With PBEsol+D3(BJ), we obtain for Na3OCl in Pm-3m (-1% biaxial strain parallel to (111)) a directionally averaged hole effective mass (harmonic mean) of 1.609 m_e, a ΔE vs. the undeformed cell of 0.850 meV per atom and a mean in-plane stress σ∥ (positive = tensile) of -0.757 GPa.
With PET-MAD-S 1.6 (machine-learned potential), we obtain for Ga3Al3N5P in P3m1 a volume of 12.1 Å3/atom.
With GGA-PBEsol, we obtain for TaInO2 in P-6m2 a calculated VBM–CBM gap of 0.00 eV.
Calculations on RuIrCo2 in C2/m (+1.6% [010] uniaxial strain) with LDA yield a mean density of states in a window of roughly ±0.2 eV centred on EF of 1.476 states/eV per atom, a mean Fermi velocity ⟨vF⟩ of 3.270 10⁵ m/s, a spin polarization near EF of -8.32 % and a largest local magnetic moment (spin contribution) of 1.282 Bohr magnetons.